First-principles data

Formula & System & Functional & Remark & Result \\
\hline
phosphorus in-diffusion at Ru(101̄1) & 1.5 P atoms/nm², from its most stable site on the surface to that 2.15 to 4.3 Å deep & rev-vdW-DF2 + harmonic transition-state theory & not checked against measurements; the saddle leads to a state with a displaced host atom & log10 k (k in s⁻¹) at 200 °C -50.5; log10 k (k in s⁻¹) at 300 °C -39.5; log10 k (k in s⁻¹) at 400 °C -31.8 \\
near-surface O diffusion into the Si-terminated ZrSi₂(021) slab & axes c < a < b, the most weakly bound atom of an adsorbed layer of 4.9 O atoms/nm² (3 per cell), with the others left on the surface, from its most stable site on the surface to that up to 2.58 Å deep & rev-vdW-DF2 + harmonic transition-state theory & not checked against measurements & log10 k (k in s⁻¹) at 200 °C -5.1; log10 k (k in s⁻¹) at 300 °C -2.0; log10 k (k in s⁻¹) at 400 °C 0.3 \\
N out-diffusion at the Al/Ru-terminated RuAl(110) surface & the most weakly bound atom of an adsorbed layer of 5.3 N atoms/nm² (4 per cell), with the others left on the surface, from its most stable site up to 2.15 Å deep to that on the surface & RPBE + harmonic transition-state theory on rescaled rev-vdW-DF2 geometries and vibrations & not checked against measurements & log10 k (k in s⁻¹) at 200 °C 10.1; log10 k (k in s⁻¹) at 300 °C 10.6; log10 k (k in s⁻¹) at 400 °C 10.9 \\
sulfur in-diffusion at Ti(0001) & 1.9 S atoms/nm², from its most stable site on the surface to that up to 2.15 Å deep & RPBE + harmonic transition-state theory on rescaled rev-vdW-DF2 geometries and vibrations & not checked against measurements; magnetic, but relaxed without spin; a whole plane shifted sideways, so it may depend on the slab's size; rough, as the saddle is mainly a motion of other atoms & log10 k (k in s⁻¹) at 200 °C -6.8; log10 k (k in s⁻¹) at 300 °C -3.4; log10 k (k in s⁻¹) at 400 °C -1.1 \\
S migration toward the interior of Ti₅Si₃ at its Si/Ti-terminated (0001) facet & 2.1 S atoms/nm², from its most stable site on the surface to that up to 2.15 Å deep & RPBE + harmonic transition-state theory on rescaled rev-vdW-DF2 geometries and vibrations & not checked against measurements & log10 k (k in s⁻¹) at 200 °C -19.5; log10 k (k in s⁻¹) at 300 °C -13.9; log10 k (k in s⁻¹) at 400 °C -10.0 \\
Si₃₂C₁₆O₄₈H₃₂ model of organosilicate glass (SiCOH) in which one bridge in four is CH₂ & reaction Si-C + HBr → Si-Br + H-C of one molecule with one Si-C bond, at one 1.87 Å bond picked for a low product, with the attacked Si bonded to 2 O and 2 C, and the leaving C to 2 H and 2 Si at angles of 103°, 114° and 116° to the bond & transition-state theory on r²SCAN+rVV10 & not checked against measurements; the glass is a bond-switching model; other bonds change too; may be several orders of magnitude too high; no tunnelling or back reaction & log₁₀ of the elementary-step rate constant in s⁻¹ once the molecule has reached the bond, at 25 °C -44.6; common logarithm of the rate per bond in s⁻¹ at sorption equilibrium with 1 bar of gas at 25 °C -45.6 \\
migration of atomic sulfur into the Ir(211) stepped surface & 1.4 S atoms/nm², from its most stable site on the surface to that up to 2.15 Å deep & BEEF-vdW + harmonic transition-state theory on rescaled rev-vdW-DF2 geometries and vibrations & not checked against measurements; the saddle leads to a state with a displaced host atom & log10 k (k in s⁻¹) at 200 °C -30.9; log10 k (k in s⁻¹) at 300 °C -23.3; log10 k (k in s⁻¹) at 400 °C -17.9 \\
In₂O₃ in the amorphous state & reaction In-O + NH3 → In-NH2 + H-O of one molecule with one In-O bond, at one 2.21 Å bond picked for a low transition state, with the attacked In bonded to 5 O, and the leaving O to 4 In at angles of 86°, 94° and 146° to the bond & transition-state theory on r²SCAN+rVV10 & not checked against measurements; a learned potential made the glass; other bonds change too; the search is unsure in glasses with a metal; no tunnelling or back reaction & log₁₀ of the elementary-step rate constant in s⁻¹ once the molecule has reached the bond, at 400 °C 11.1; log₁₀ of the elementary-step rate constant in s⁻¹ once the molecule has reached the bond, at 900 °C 12.1 \\
migration of atomic hydrogen out toward the stepped (211) face of rhodium & 1.4 H atoms/nm², from its most stable site 2.15 to 4.3 Å deep to that up to 2.15 Å deep, no tunneling & rev-vdW-DF2 + harmonic transition-state theory & this method missed its lab check & log10 k (k in s⁻¹) at 200 °C 7.3; log10 k (k in s⁻¹) at 300 °C 8.3; log10 k (k in s⁻¹) at 400 °C 8.9 \\
O in-diffusion at the Si/Ti-terminated C54-TiSi₂(131) surface & axes a < b < c, the most weakly bound atom of an adsorbed layer of 9.5 O atoms/nm² (7 per cell), with the others left on the surface, from its most stable site on the surface to that up to 2.15 Å deep & r²SCAN+rVV10 + harmonic transition-state theory on rescaled rev-vdW-DF2 geometries and vibrations & not checked against measurements & log10 k (k in s⁻¹) at 200 °C 2.3; log10 k (k in s⁻¹) at 300 °C 4.2; log10 k (k in s⁻¹) at 400 °C 5.5 \\
inward diffusion of O at the Co/Si-terminated CoSi2(110) surface & the most weakly bound atom of an adsorbed layer of 9.9 O atoms/nm² (8 per cell), with the others left on the surface, from its most stable site up to 2.15 Å deep to that 2.15 to 4.3 Å deep & rev-vdW-DF2 + harmonic transition-state theory & not checked against measurements; metastable, as a structure with a displaced host atom lies lower & log10 k (k in s⁻¹) at 200 °C -8.5; log10 k (k in s⁻¹) at 300 °C -4.8; log10 k (k in s⁻¹) at 400 °C -2.1 \\
N migration toward the interior of IrAl at its Al/Ir-terminated (110) facet & the most weakly bound atom of an adsorbed layer of 5.9 N atoms/nm² (3 per cell), with the others left on the surface, from its most stable site on the surface to that up to 2.15 Å deep & r²SCAN+rVV10 + harmonic transition-state theory on rescaled rev-vdW-DF2 geometries and vibrations & not checked against measurements; the layer reconstructs the surface, and other reconstructions may be lower; metastable, as a structure with two adatoms bonded lies lower; a lower route may have been missed; the saddle leads to a state with another adatom moved & log10 k (k in s⁻¹) at 200 °C -10.7; log10 k (k in s⁻¹) at 300 °C -6.6; log10 k (k in s⁻¹) at 400 °C -3.7 \\
diffusion of subsurface P toward the Si-terminated PtSi(011) surface & axes b < a < c, 1.3 P atoms/nm², from its most stable site up to 2.37 Å deep to that on the surface & rev-vdW-DF2 + harmonic transition-state theory & not checked against measurements; metastable, as a structure with a displaced host atom lies over 1 eV lower; the saddle leads to a state with a displaced host atom & log10 k (k in s⁻¹) at 200 °C 10.7; log10 k (k in s⁻¹) at 300 °C 11.1; log10 k (k in s⁻¹) at 400 °C 11.3 \\
hydrogenated amorphous silicon carbide (SiC:H) with 42% H (modelled as Si40C44H60) & reaction Si-H + H2S → Si-SH + H2 of one molecule with one Si-H bond, at one 1.51 Å bond picked as typical, with the attacked Si bonded to 1 H and 3 C, and the leaving H to 1 Si & transition-state theory on r²SCAN+rVV10 & not checked against measurements; the glass is a bond-switching model; may be several orders of magnitude too high; no tunnelling or back reaction & log₁₀ of the elementary-step rate constant in s⁻¹ once the molecule has reached the bond, at 25 °C -28.1; common logarithm of the rate per bond in s⁻¹ at sorption equilibrium with 1 bar of gas at 25 °C -39.3 \\
diffusion of subsurface H toward the Al-terminated Al₃Ta(110) surface & 1.4 H atoms/nm², from its most stable site 2.15 to 5 Å deep to that up to 2.15 Å deep, no tunneling & BEEF-vdW + harmonic transition-state theory on rescaled rev-vdW-DF2 geometries and vibrations & not checked against measurements & log10 k (k in s⁻¹) at 200 °C 9.2; log10 k (k in s⁻¹) at 300 °C 9.9; log10 k (k in s⁻¹) at 400 °C 10.3 \\
fluorine in-diffusion at Mo(100) & 1.3 F atoms/nm², from its most stable site up to 2.15 Å deep to that 2.15 to 4.3 Å deep & rev-vdW-DF2 + harmonic transition-state theory & not checked against measurements & log10 k (k in s⁻¹) at 200 °C 3.6; log10 k (k in s⁻¹) at 300 °C 5.1; log10 k (k in s⁻¹) at 400 °C 6.1 \\
porous organosilicate glass (SiCOH) with two methyl groups to three Si (modelled as Si27C18O45H54) & reaction Si-O + H2S → Si-SH + H-O of one molecule with one Si-O bond, at one 1.61 Å bond picked as typical, with the attacked Si bonded to 4 O, and the leaving O to 2 Si at an angle of 149° to the bond & transition-state theory on r²SCAN+rVV10 & not checked against measurements; the glass is a bond-switching model; may be several orders of magnitude too high; rough, as the saddle's unstable mode wasn't resolved; no tunnelling or back reaction & log₁₀ of the elementary-step rate constant in s⁻¹ once the molecule has reached the bond, at 25 °C -26.9; common logarithm of the rate per bond in s⁻¹ at sorption equilibrium with 1 bar of gas at 25 °C -27.4 \\
inward diffusion of O at the Si/Ti-terminated TiSi(210) surface & axes b < c < a, the most weakly bound atom of an adsorbed layer of 10.3 O atoms/nm² (10 per cell), with the others left on the surface, from its most stable site up to 2.15 Å deep to that 2.15 to 4.3 Å deep & rev-vdW-DF2 + harmonic transition-state theory & not checked against measurements & log10 k (k in s⁻¹) at 200 °C -16.8; log10 k (k in s⁻¹) at 300 °C -11.6; log10 k (k in s⁻¹) at 400 °C -8.0 \\
S out-diffusion at the Si-terminated MnP-type RhSi(011) surface & axes b < a < c, 1.3 S atoms/nm², from its most stable site 2.15 to 4.3 Å deep to that up to 2.15 Å deep & RPBE + harmonic transition-state theory on rescaled rev-vdW-DF2 geometries and vibrations & not checked against measurements; a whole plane shifted sideways, so it may depend on the slab's size; a lower route may have been missed; rough, as the saddle is mainly a motion of other atoms; the saddle leads to a state with a displaced host atom & log10 k (k in s⁻¹) at 200 °C -4.0; log10 k (k in s⁻¹) at 300 °C -1.0; log10 k (k in s⁻¹) at 400 °C 1.1 \\
F diffusion into the Si-terminated hexagonal MoSi₂(101̄1) surface & the most weakly bound atom of an adsorbed layer of 5.6 F atoms/nm² (4 per cell), with the others left on the surface, from its most stable site on the surface to that up to 2.15 Å deep & rev-vdW-DF2 + harmonic transition-state theory & not checked against measurements; rough, as the saddle is mainly a motion of other atoms; the saddle leads to a state with another adatom moved & log10 k (k in s⁻¹) at 200 °C -39.1; log10 k (k in s⁻¹) at 300 °C -30.1; log10 k (k in s⁻¹) at 400 °C -23.8 \\
diffusion of subsurface F toward the Si-terminated IrSi(011) surface & axes b < a < c, the most weakly bound atom of an adsorbed layer of 5.1 F atoms/nm² (4 per cell), with the others left on the surface, from its most stable site 2.15 to 4.3 Å deep to that up to 2.15 Å deep & r²SCAN+rVV10 + harmonic transition-state theory on rescaled rev-vdW-DF2 geometries and vibrations & not checked against measurements; a whole plane shifted sideways, so it may depend on the slab's size & log10 k (k in s⁻¹) at 200 °C 5.3; log10 k (k in s⁻¹) at 300 °C 6.6; log10 k (k in s⁻¹) at 400 °C 7.6 \\
SrTiO₃ in the amorphous state & reaction Sr-O + H2 → Sr-H + H-O of one molecule with one Sr-O bond, at one 2.54 Å bond picked for a low transition state, with the attacked Sr bonded to 7 O, and the leaving O to 1 Ti and 3 Sr at angles of 100°, 104° and 146° to the bond & transition-state theory on r²SCAN+rVV10 & not checked against measurements; a learned potential made the glass; other bonds change too; the search is unsure in glasses with a metal; reducing the cations instead may be far more favourable; includes the molecule's move from another atom, where it may react more easily; the attacked bond doesn't fully break; no tunnelling or back reaction & log₁₀ of the elementary-step rate constant in s⁻¹ once the molecule has reached the bond, at 400 °C 11.2; log₁₀ of the elementary-step rate constant in s⁻¹ once the molecule has reached the bond, at 900 °C 11.7 \\
diffusion of subsurface N toward the Sc-terminated ScSi(010) surface & axes c < a < b, 1.7 N atoms/nm², from its most stable site 2.15 to 4.3 Å deep to that up to 2.15 Å deep & RPBE + harmonic transition-state theory on rescaled rev-vdW-DF2 geometries and vibrations & not checked against measurements; run without spin, though it may be magnetic & log10 k (k in s⁻¹) at 200 °C 2.7; log10 k (k in s⁻¹) at 300 °C 4.5; log10 k (k in s⁻¹) at 400 °C 5.7 \\
B out-diffusion at the (100) face of ferromagnetic nickel & 1.8 B atoms/nm², from its most stable site up to 2.15 Å deep to that on the surface & r²SCAN+rVV10 + harmonic transition-state theory on rescaled rev-vdW-DF2 geometries and vibrations & not checked against measurements; a host atom moved far off its site & log10 k (k in s⁻¹) at 200 °C 6.1; log10 k (k in s⁻¹) at 300 °C 7.3; log10 k (k in s⁻¹) at 400 °C 8.1 \\